DFT results

HSE06 on r²SCAN geometries run on amorphous InGaO_x (In/Ga = 2/1), In atom (bonded to 6 O; 2.75 Å from the defect) at interstitial H (charge +1; as a hydroxyl; nearest metals In at 2.5 Å, In at 2.6 Å, Ga at 2.6 Å, In at 2.6 Å and In at 2.7 Å) (remark: such values missed their lab check, which had only other elements; a learned potential made the glass) finished: C_Q(¹¹⁵In) = -57 MHz
HSE06 run on Al on Mo's site in a stack of amorphous Al2O3 between Mo(110) electrodes, in the electrode's outer plane at interface 1, at a site bonded to 3 Al + 10 Mo, 8.9×10¹³ per cm² (remark: one site in one model; only its sign was checked against measurements) finished: ΔΦB,n (> 0 when the effective work function increases) = -0.23 eV
r²SCAN+rVV10 run on single Ru adatom on Ga-substituted Ta(110) (Ga in 1/4 of the top layer) (remark: the added element's arrangement is assumed) finished: energy change upon incorporation by exchange with a surface atom = -0.812 eV
rev-vdW-DF2 run on AlN(10-10), with one NH2 on each top Al and one H on each top N, band of the torsion of NH2 bonded to Al (mixed with the rock of NH2 bonded to Al; wag of NH2 bonded to Al; one mode per cell), 0.9 nm² cell (remark: not checked against measurements) finished: integrated IR absorption intensity per cell, polarised along the surface normal = 14 km/mol
harmonic transition-state theory on r²SCAN+rVV10//rev-vdW-DF2 run on splitting of cyclo[CH(SiH)CHCHCHCH]* into cyclopentadienyl* and SiH* on C54-type TiSi2(111) with Si termination (remark: the same calculation in rev-vdW-DF2 missed its lab check on barriers) finished: log10(kf/s⁻¹) at 200 °C = 5.8, log10(kf/s⁻¹) at 300 °C = 7.0, log10(kf/s⁻¹) at 400 °C = 7.8
r²SCAN+rVV10 run on α-cristobalite SiO2(101) with a surface F concentration of 4.9 × 10¹⁴ atoms/cm², etch step (*O)3SiF + HF(g) + H2O(g) → (*O)2SiF2 + *OH + H2O(g) (HF breaking the Si-O back bond, with H2O as the proton's relay), 1.63 nm² cell (remark: not checked against measurements; a better way to the gas may need less) finished: desorption energy E_des of the volatile product = 0.64 eV
r²SCAN ΔSCF on r²SCAN+rVV10 geometries run on β-Si3N4(0001) with 6.0 NH2 and 6.0 NH per nm², N atom (in ClH3NSi; bonded to 2 H and Si; accepting an H bond from N) of the adsorbed product of the step N-SiHCl2* + NH3 → N-SiHCl(NH2)* + HCl (earlier: SiHCl3 binds at N-H and loses Cl as HCl), coverage 0.67 per nm² (remark: not checked against measurements; the product may have lower forms) finished: N 1s CLS relative to N coordinated to 3 H in an isolated NH3 molecule = -2.13 eV, initial-state term of ΔEB(N 1s) relative to N attached to 3 H in NH3 gas = -0.08 eV, final-state contribution to the N 1s core-level shift relative to N bonded to 3 H in gas-phase NH3 = -2.05 eV
transition-state theory on rev-vdW-DF2//r²SCAN+rVV10 run on GaN(0001)-(2×2):H with N adatoms, reaction H* + H* → H2(g) (recombinative desorption) at an adatom and the nearest rest atom (N-H and Ga-H), 1.05 nm² cell (remark: r2SCAN+rVV10 missed its lab check on barriers) finished: log10 of the rate constant in s⁻¹ at 700 °C = -0.9, log10 of the rate constant in s⁻¹ at 900 °C = 1.6, log10 of the rate constant in s⁻¹ at 1100 °C = 3.3
rev-vdW-DF2 run on BH2F adsorbed on Mo(111) (remark: this method missed its lab check on binding energies) finished: ΔG_ads (harmonic approximation, 200 °C, 10 Pa) = -0.73 eV, ΔG_ads (harmonic approximation, 300 °C, 10 Pa) = -0.48 eV, ΔG_ads (harmonic approximation, 400 °C, 10 Pa) = -0.22 eV
r²SCAN ΔSCF on r²SCAN+rVV10 geometries run on Si(100)-p(2×2) (clean, buckled dimers), Nb atom (in Cl2Nb; bonded to 2 Cl, and to 3 Si of the surface) of reacted NbCl5 (split into Cl2Nb (on Si) and 3 × Cl (on Si)), coverage 0.85 per nm² (remark: not checked against measurements; other products may be lower; less sure, as electrons probably drifted into a level that the hole pulls down; less sure for a transition metal in a compound) finished: Nb 3d5/2 CLS relative to Nb coordinated to 5 Cl in an isolated NbCl5 molecule = -5.09 eV, final-state contribution to the Nb 3d5/2 core-level shift relative to Nb bonded to 5 Cl in gas-phase NbCl5 = -2.75 eV
r²SCAN+rVV10 run on O-terminated TiN(111) with 1 ML O on the sites of the next N layer and H on 1/3 of the O atoms, reaction Ru(chd)(CO)3 → Ru(chd)(CO)2* + CO (Ru(chd)(CO)3 = tricarbonyl(1,3-cyclohexadiene)ruthenium), 0.93 nm² cell finished: Bader charge on the reacting O atom in the transition state = -1.23 e, Bader charge on the reacting Ru atom in the transition state = 0.70 e, Bader charge on the reacting C atom in the transition state = 1.19 e
DD-PBE0 on HSE06 geometries run on 4H-SiC (space group P63mc, No. 186), Ti interstitial defect, 4H polytype, charge 0, spin 1, about Cs symmetry, nucleus: Si with 4 C at 1.79 to 1.99 Å and 1 Ti at 2.22 Å, 2.22 Å from the atom with the most spin, mean of 2 alike (remark: the ground state is unsure; the isotropic part lacks core polarization) finished: ²⁹Si Fermi contact term = -5.95 MHz, A_dip(²⁹Si) (A∥ = A_iso + 2A_dip) = -2.56 MHz
PBEsol run on Ti2Ni2In (space group P42/mnm, No. 136), r2SCAN structure finished: ⟨vF⟩ = 2.77 ×10⁵ m/s
ωB97X-D3(BJ) run on gaseous MoO2(CH3)Br finished: net dipole moment = 2.48 D
r²SCAN-D4//ωB97X-D3(BJ) run on gaseous MoCpMe(CO)⁺, doublet, cation of: carbonyl(cyclopentadienyl)(methyl)molybdenum finished: ΔE_elec (quartet − doublet) = 0.51 eV
ωB97M-V/SMD//B3LYP-D4 run on Si–O bond cleavage in Si(OH)3-OSiH3 (a cluster model of SiO2) by HF in aqueous solution, no further explicit waters, etchant at 1 mol/L, associative path (remark: this method missed its lab check) finished: Gibbs energy of activation at 25 °C taken as the largest increase from the reactants or any preceding minimum = 96.0 kJ/mol, log10 of the per-bond transition state theory rate in s⁻¹ at 25 °C in 1 M etchant = -4.0, log_10 of the per-bond second-order Eyring rate constant (M⁻¹ s⁻¹) at 25 °C in the dilute limit = -4.0
LAK + Landauer transport run on P-doped (20-21)[1-210] symmetric tilt grain boundary in hcp Ru, substituting for Ru, 1.39 solute atoms per nm² (remark: the same calculation in r2SCAN missed its lab check on pure metals' clean boundaries; may not be converged) finished: RA_doped − RA_clean = 0.073 fΩ m², resistance-area product = 0.540 fΩ m², average reflection probability R = 44.9 %, conductance per area from the Landauer formula = 0.8312 ×10¹⁵ S/m²
PBEsol run on Cl segregated to the coincidence interface between Rh(111) and Ti(0001), one solute atom per 1.00 nm², matched at 16:13 surface cells, rotated by 13.9°, Ti strained by 1.6% and 1.6% (remark: not checked against measurements; an idealized interface, with no sites tried inside the Ti; a lower, rearranged form isn't counted) finished: ΔE_seg for the most stable segregation site, bulk Rh substitutional reference (negative = attractive) = -0.93 eV
RPBE//rev-vdW-DF2 run on dissociation of adsorbed SiH2I2 into adsorbed SiH2I and an adsorbed I atom on Ni-terminated δ-Ni2Si(100) (axes b < a < c) (remark: an adsorbate has partly split; it probably has a faster way to split) finished: intrinsic activation energy of the surface step, from the adsorbed reactant = 0.26 eV
HSE06 run on Ge, substitutional Y dopant, in its lowest form at each charge finished: change in defect formation energy at -1.5% volumetric strain under hydrostatic deformation, charge state -1, Fermi level at the VBM = 72 meV, change in defect formation energy at +1.5% volumetric strain under hydrostatic deformation, charge state -1, Fermi level at the VBM = -76 meV, formation energy shift for q = -1 at EF = EV under -2% in-plane biaxial strain on (001), energetically preferred orientation = -20 meV, formation energy shift for q = -1 at EF = EV under +2% in-plane biaxial strain on (001), energetically preferred orientation = -353 meV, change in defect formation energy at -1% strain under uniaxial stress along [110] for charge state -1, most favorable orientation, Fermi level at the VBM = -70 meV, change in defect formation energy at +1% strain under uniaxial stress along [110] for charge state -1, most favorable orientation, Fermi level at the VBM = -108 meV
scalar-relativistic PBE0 run on an isolated pair of neutral He and N atoms, lowest electronic state found, relative to the separate atoms (remark: not checked against measurements) finished: V(r = 0.25 Å) = 264.0 eV, V(r = 0.3 Å) = 176.4 eV, V(r = 0.35 Å) = 120.1 eV, V(r = 0.4 Å) = 83.05 eV, V(r = 0.45 Å) = 58.12 eV, V(r = 0.5 Å) = 41.15 eV
DD-PBE0 + transition-state theory with r²SCAN prefactors run on an O vacancy in amorphous In-Zn oxide (In:Zn = 1:1), mean over samples (remark: a learned potential made the glass; not checked against measurements) finished: log₁₀(D / cm² s⁻¹) at 100 °C for EF = E_CBM, including trapping at q = 0 = -19.0, log₁₀(D / cm² s⁻¹) at 200 °C for EF = E_CBM, including trapping at q = 0 = -15.4, log₁₀(D / cm² s⁻¹) at 300 °C for EF = E_CBM, including trapping at q = 0 = -13.1, log₁₀(D / cm² s⁻¹) at 400 °C for EF = E_CBM, including trapping at q = 0 = -11.4
ωB97M-V/SMD//B3LYP-D4 run on Si–Cl bond cleavage in SiH3-Cl by H2O in aqueous solution, 3 further explicit waters, in pure water, associative path (remark: this method missed its lab check) finished: electronic energy ΔE of the prereaction complex referenced to the free reactants = -12.9 kJ/mol, electronic energy ΔE of the addition intermediate referenced to the free reactants = -29.5 kJ/mol, relative electronic energy of transition state 2 (Si-Cl scission and H transfer, separated reactants as zero) = -14.6 kJ/mol, electronic energy of the post-reaction complex with respect to the separated reactants = -41.0 kJ/mol
r²SCAN+rVV10 run on BaTiO3 (perovskite, 8 f.u.) with 1 Sc-for-Ti and 1 Ta-for-Ti substitutions, lowest arrangement found, stress-free, space group Cm, pseudocubic axes a ≤ b ≤ c (remark: not checked against measurements) finished: lattice constant a = 4.017 Å, unit cell parameter b = 4.017 Å, c lattice parameter = 4.071 Å, volume per f.u. = 65.69 Å3, average bond angle at anions shared by neighboring octahedra = 173.7 degrees, maximum deviation from 90° of the angles between lattice vectors = 0.1 degrees